We ran HSE06 on r2SCAN geometries on an O atom (of a hydroxyl; neighbours Ga at 1.87 Å (which has 4 O), Ga at 2.29 Å (5 O); H at 0.969 Å; 0.97 Å from the defect) at interstitial H (charge -1; as a hydroxyl; nearest metals Ga at 2.4 Å, Ga at 2.6 Å, Ga at 2.7 Å, Ga at 2.7 Å and Ga at 2.8 Å) in amorphous In-Ga oxide (In:Ga = 1:5) (remark: such values missed their lab check; a learned potential made the glass; metals trap two of the electrons, and in HSE06 such forms are almost never as stable as charge +1; the sign means little, as η is near 1) and found that its ¹⁷O quadrupole coupling C_Q (eQV_zz/h) is 6.62 MHz and its quadrupolar asymmetry parameter η$_{Q}$ is 0.92.

When (Mg, Ti)-codoped w-GaN with Mg on 16.7% and Ti on 16.7% of cation sites ((0001) monodomain film, in-plane biaxial strain +2%, a single quasi-random Ga$_{32}$Mg$_{8}$Ti$_{8}$N$_{48}$ configuration) is calculated with DFT (LDA) (remark: not checked against measurements), the piezoelectric tensor element e33 is 1.73 C m⁻², the piezoelectric tensor element e31 is -0.32 C m⁻², the piezoelectric tensor element e15 is -0.16 C m⁻² and the piezoelectric stress constant e$_{31}$,f of a clamped thin film is -1.09 C m⁻².